Simulation summary

1. tetragonal Ag2LiSbSe4 (space group #121): PET-OMAD-S+D3(BJ) (machine-learned potential) lowest zone-center optical phonon frequency (negative if imaginary) 26.48 cm⁻¹
2. monoclinic BeZn3S3Se (space group #8): PET-OMAD-S+D3(BJ) (machine-learned potential) lowest zone-center optical phonon frequency (negative if imaginary) 59.97 cm⁻¹
3. tetragonal TiMnSb (space group #129): PBEsol lowest zone-center optical phonon frequency (negative if imaginary) 101.2 cm⁻¹
4. hexagonal Y3Mn2In3 (space group #189): SevenNet-l3i5 (machine-learned potential) (remark: doubtful: it relaxed to a cell whose proportions differ from the given one's by over 8%) lowest zone-center optical phonon frequency (negative if imaginary) 77.01 cm⁻¹
5. VWAs2 (space group Pmc21): PBEsol lowest zone-center optical phonon frequency (negative if imaginary) 109.5 cm⁻¹
6. Nb3Ru6AlNi2 (space group Immm): MACE-MPA-0 (machine-learned potential) lowest zone-center optical phonon frequency (negative if imaginary) 63.27 cm⁻¹
7. trigonal Ga2BAs2Sb (space group #156): PBEsol lowest zone-center optical phonon frequency (negative if imaginary) 34.27 cm⁻¹
8. monoclinic Ag7Ga3 (space group #12): PBEsol lowest zone-center optical phonon frequency (negative if imaginary) 39.57 cm⁻¹
9. tetragonal SrCd2InGe (space group #107): PET-OMAD-S (machine-learned potential) lowest zone-center optical phonon frequency (negative if imaginary) 39.14 cm⁻¹
10. monoclinic SrLaAgSe3 (space group #12): PET-OMAD-S (machine-learned potential) lowest zone-center optical phonon frequency (negative if imaginary) 29.69 cm⁻¹
11. MoPt3Si2 (space group P4/mmm): SevenNet-l3i5 (machine-learned potential) lowest zone-center optical phonon frequency (negative if imaginary) -94.50 cm⁻¹
12. orthorhombic In2GaAlSb4 (space group #38): PBEsol lowest zone-center optical phonon frequency (negative if imaginary) 33.07 cm⁻¹
13. Rh7Au (space group Fm-3m): HSE06 lowest zone-center optical phonon frequency (negative if imaginary) 103.1 cm⁻¹
14. Cd3Mg5S4Se4 (space group P3m1): MACE-MPA-0 (machine-learned potential) lowest zone-center optical phonon frequency (negative if imaginary) 20.32 cm⁻¹
15. V2PdAg (space group P4/mmm): PET-OMat-S (machine-learned potential) lowest zone-center optical phonon frequency (negative if imaginary) 80.84 cm⁻¹
16. K2HfRuO6 (space group Fm-3m): MACE-MPA-0 (machine-learned potential) lowest zone-center optical phonon frequency (negative if imaginary) 143.8 cm⁻¹
17. tetragonal BaLiPt (space group #129): SOGGA lowest zone-center optical phonon frequency (negative if imaginary) 52.52 cm⁻¹
18. tetragonal Ca2CrO3I (space group #129): PET-OMat-S+D3(BJ) (machine-learned potential) lowest zone-center optical phonon frequency (negative if imaginary) -64.28 cm⁻¹
19. orthorhombic LiO2I (space group #63): rev-vdW-DF2 lowest zone-center optical phonon frequency (negative if imaginary) 51.46 cm⁻¹
20. YAuPb (space group P63/mmc): PBEsol lowest zone-center optical phonon frequency (negative if imaginary) -83.17 cm⁻¹
21. monoclinic TaI3Br (space group #12): LDA lowest zone-center optical phonon frequency (negative if imaginary) 48.54 cm⁻¹
22. trigonal LaAuCdAs2 (space group #156): PBEsol lowest zone-center optical phonon frequency (negative if imaginary) 44.99 cm⁻¹
23. rhombohedral Sc3InO6 (space group #146): SevenNet-l3i5 (machine-learned potential) lowest zone-center optical phonon frequency (negative if imaginary) 152.4 cm⁻¹
24. rhombohedral Li2HCl (space group #166), (0001) plane strained biaxially by +2%: WC lowest zone-center optical phonon frequency (negative if imaginary) 209.9 cm⁻¹